DFT results

formula, symmetry, functional, result
ZnIn2GaSn2, Ibam, r²SCAN, "electrons per atom (filled shells, Sn 5p) 2.8; band centre from the Fermi level (filled shells, Sn 5p) -3.26 eV"
La2Pd4Sn3Sb, P-4m2, r²SCAN, "electrons per atom (filled shells, Sn 5s) 1.4; band centre from the Fermi level (filled shells, Sn 5s) -7.65 eV; electrons per atom (filled shells, Sn 5p) 2.7; band centre from the Fermi level (filled shells, Sn 5p) -2.82 eV; electrons per atom (filled shells, Sb 5s) 1.6; band centre from the Fermi level (filled shells, Sb 5s) -9.98 eV"
Pd5IrLa6, Immm, r²SCAN, "electrons per atom (filled shells, La 5d) 2.1; band centre from the Fermi level (filled shells, La 5d) -2.49 eV; electrons per atom (filled shells, La 4f) 0.2; band centre from the Fermi level (filled shells, La 4f) -2.25 eV; electrons per atom (filled shells, Ir 5d) 8.0; band centre from the Fermi level (filled shells, Ir 5d) -2.56 eV"
In3RhBa3, C2/m, r²SCAN, "electrons per atom (filled shells, In 5p) 2.5; band centre from the Fermi level (filled shells, In 5p) -1.53 eV"
Cr2InTlO8, P-3m1, r²SCAN, "electrons per atom (filled shells, In 5p) 0.6; band centre from the valence band top (filled shells, In 5p) -3.90 eV; electrons per atom (filled shells, Cr 3d) 3.9; band centre from the valence band top (filled shells, Cr 3d) -3.51 eV; electrons per atom (filled shells, O 2p) 4.7; band centre from the valence band top (filled shells, O 2p) -1.96 eV"
Mn2PuGdAs2O2, P4mm, r²SCAN, "electrons per atom (filled shells, As 4p) 4.1; band centre from the Fermi level (filled shells, As 4p) -3.31 eV; electrons per atom (filled shells, O 2p) 4.8; band centre from the Fermi level (filled shells, O 2p) -4.64 eV"
BiLaLi, P63/mmc, r2SCAN+rVV10, "electrons per atom (filled shells, La 5d) 2.3; band centre from the Fermi level (filled shells, La 5d) -2.05 eV; electrons per atom (filled shells, La 4f) 0.1; band centre from the Fermi level (filled shells, La 4f) -1.80 eV; electrons per atom (filled shells, Bi 6s) 1.6; band centre from the Fermi level (filled shells, Bi 6s) -11.27 eV"
Ca(PF6)2, P-4m2, r2SCAN+rVV10, "electrons per atom (filled shells, P 3p) 0.8; band centre from the valence band top (filled shells, P 3p) -5.32 eV; electrons per atom (filled shells, F 2p) 5.5; band centre from the valence band top (filled shells, F 2p) -2.30 eV"
In4LaCa2Ba, R-3m, r²SCAN, "electrons per atom (filled shells, In 5s) 1.5; band centre from the Fermi level (filled shells, In 5s) -5.29 eV; electrons per atom (filled shells, In 5p) 2.5; band centre from the Fermi level (filled shells, In 5p) -1.46 eV"
In3ZnK3Br8, R-3m, r2SCAN+rVV10, "electrons per atom (filled shells, K 3p) 6.0; band centre from the valence band top (filled shells, K 3p) -12.99 eV; electrons per atom (filled shells, Zn 3d) 10; band centre from the valence band top (filled shells, Zn 3d) -6.36 eV; electrons per atom (filled shells, In 5s) 1.9; band centre from the valence band top (filled shells, In 5s) -2.33 eV"
K4MnNp3O12, Im-3m, r2SCAN+U, "electrons per atom (filled shells, K 3p) 6.0; band centre from the valence band top (filled shells, K 3p) -11.93 eV; electrons per atom (filled shells, Mn 3d) 5.1; band centre from the valence band top (filled shells, Mn 3d) -2.18 eV; electrons per atom (filled shells, Np 6d) 1.7; band centre from the valence band top (filled shells, Np 6d) -3.40 eV"
BiRh(SeO3)3, P212121, r²SCAN, "electrons per atom (filled shells, Se 4p) 2.1; band centre from the valence band top (filled shells, Se 4p) -5.83 eV; electrons per atom (filled shells, O 2p) 4.7; band centre from the valence band top (filled shells, O 2p) -3.90 eV"